First-principles data

r2SCAN+U+rVV10 gives the (010) surface of CuReO4 (P2/c) a surface energy of 0.41 J/m2.
r2SCAN+rVV10 gives a (101)-oriented surface of La24BaAs23 (I4/mmm, #139) a surface energy of 0.82 J/m2.
r²SCAN predicts that a (100)-oriented surface of SnCd30Se21S11 (Cm, #8) (remark: may be polar) has a surface energy of 0.42 J/m2.
r²SCAN gives a (311)-oriented surface of Os2VSc (Fm-3m, #225) a surface energy of 2.86 J/m2.
r²SCAN gives a (120)-oriented surface of Ti3BO (Pmn2_1, #31) a surface energy of 2.58 J/m2.
r2SCAN+rVV10 gives a (0001)-oriented surface of Cd4Ca7Sb4Te5 (P-3m1, #164) a surface energy of 0.59 J/m2.
r2SCAN+rVV10 gives a (110)-oriented surface of Sc15N17 (P4/mmm, #123) a surface energy of 1.47 J/m2.
r²SCAN predicts that a (20-21)-oriented surface of ZnFe3Ti2 (P-3m1, #164) has a surface energy of 2.14 J/m2.
r²SCAN predicts that a (110)-oriented surface of AgCu7 (Pmmm, #47) has a surface energy of 1.40 J/m2.
r²SCAN predicts that the (111) surface of MgZrRu2 (Fm-3m) has a surface energy of 2.15 J/m2.
In experiments on Cd (phase not stated), the mean surface energy is 0.67 J/m² (573 K). r2SCAN+rVV10 predicts that the (10-10) surface of hcp Cd (P63/mmc) has a surface energy of 0.75 J/m2.
r²SCAN predicts that a (111)-oriented surface of ZrCo2Ge (Fm-3m, #225) has a surface energy of 2.31 J/m2.